Simulation summary

Nb4Co7Ga2Ge2 (P-421m) by r2SCAN → calculated electronic band gap 0.00 eV
CsGeBr2Cl (#8) by r²SCAN+rVV10 → formation energy from the elements -1.35 eV per atom